Task: estimate the LAK result for rhombohedral BaSrRhSi (R3m, No. 160).
Answer: mean density of states in a window of roughly ±0.2 eV centred on E_F 0.886 states/eV per atom